Computed values

With DFT (r2SCAN), we obtain for Br trapped at a vacancy of Al in CuAl2 in I4/mcm (Br next to 6 Al and 4 Cu) a lowest of the three local vibrational mode energies of Br (host atoms fixed) of 13 meV, a ħω_2 of Br in the frozen host (ω$_{1}$ ≤ ω$_{2}$ ≤ ω$_{3}$) of 16 meV and a vibrational quantum hν of Br in a rigid host (stiffest of three modes) of 17 meV.